Computed values

With r²SCAN, we obtain for Ca2Mg3Au2Al (Cm, monoclinic) an electronic density of states N(EF) with SO coupling of 0.48 per eV per atom.